compound, symmetry, system, functional, result
Bi2O2Te, #139, "(101) face, slab thickness = 11.3 Å", PBEsol, average nearest-neighbor distance ⟨dNN⟩ 2.412 angstrom; film thickness measured between the outermost atomic centers 9.706 angstrom; closest atom–atom distance 2.170 angstrom
HgZnTe2, P3m1, "(11-20) surface, 6.7 Å film", PBEsol, average nearest-neighbor distance ⟨dNN⟩ 2.637 angstrom; film thickness measured between the outermost atomic centers 4.967 angstrom; closest atom–atom distance 2.573 angstrom
MoSTe, R3m, "sheet, 2 layers", PBE+D3(BJ), average nearest-neighbor distance ⟨dNN⟩ 2.518 angstrom; z_max − z_min of the atomic positions 9.882 angstrom; mean layer spacing 6.493 angstrom
InSn, Cmme, "(010) surface, 9.3 Å film", PBE, average nearest-neighbor distance ⟨dNN⟩ 3.252 angstrom; film thickness measured between the outermost atomic centers 7.249 angstrom; closest atom–atom distance 3.191 angstrom
AlInSbAs, #156, "(11-20) face, slab thickness = 19.7 Å", PBE, average nearest-neighbor distance ⟨dNN⟩ 2.575 angstrom; film thickness measured between the outermost atomic centers 18.07 angstrom; closest atom–atom distance 2.427 angstrom
W2MoS4Se2, Cm, "sheet, 2 layers", PBE+D3(BJ), average nearest-neighbor distance ⟨dNN⟩ 2.432 angstrom; z_max − z_min of the atomic positions 9.475 angstrom; mean layer spacing 6.164 angstrom
PbSnO2, P4/nmm, "sheet, 4 layers", rev-vdW-DF2, average nearest-neighbor distance ⟨dNN⟩ 2.279 angstrom; z_max − z_min of the atomic positions 17.62 angstrom; mean layer spacing 5.096 angstrom
beta-Sn, I41/amd, "(101) surface, 5.7 Å film", PBE, average nearest-neighbor distance ⟨dNN⟩ 2.965 angstrom; film thickness measured between the outermost atomic centers 2.905 angstrom; closest atom–atom distance 2.965 angstrom